Calculated properties

CuZn2AlSe4 (I-4), (110) facet / r2SCAN+rVV10 / γ_surf 0.75 J/m2
Hf4NiGe4 (C2/m), (001) facet, NM calculation / r2SCAN meta-GGA / γ_surf 1.69 J/m2
InIrO4 (P2/c), (11-1) facet / r2SCAN+rVV10 / γ_surf 1.26 J/m2
CuAl2AsSe2 (I-4m2), (001) surface / r2SCAN meta-GGA (remark: may be polar) / γ_surf 1.25 J/m2
NiSi64 (R-3m), (02-21) surface, no spin / r2SCAN meta-GGA / γ_surf 1.57 J/m2
ZrPtGe2 (P4/nmm), (111) facet / r2SCAN meta-GGA / γ_surf 1.38 J/m2
V6CoRh (Pm-3), (110) facet / r2SCAN meta-GGA / γ_surf 3.08 J/m2
ScHf3Zr2 (P-62m), (21-30) facet / r2SCAN meta-GGA / γ_surf 1.88 J/m2
YAlC (Cmcm), (021) facet / vdW-DF3-opt2 / γ_surf 1.65 J/m2
TiOF (P42/m), (310) facet / r2SCAN meta-GGA / γ_surf 0.69 J/m2
HfSe3 (P21/m), (001) facet / r2SCAN+rVV10 / γ_surf 0.17 J/m2
AgPd3S4 (P42/m), (100) facet / r2SCAN meta-GGA / γ_surf 0.76 J/m2
OsZn15Sn16As24N8 (P1), (010) facet / r2SCAN meta-GGA / γ_surf 0.69 J/m2
Pd15AgSn4 (P4/mmm), (001) surface / r2SCAN meta-GGA / γ_surf 1.47 J/m2
LaPdCuSi2 (I-4m2), (103) surface / r2SCAN meta-GGA / γ_surf 1.21 J/m2
Ni7Si16As (Fm-3m), (110) surface, no spin / r2SCAN meta-GGA / γ_surf 0.89 J/m2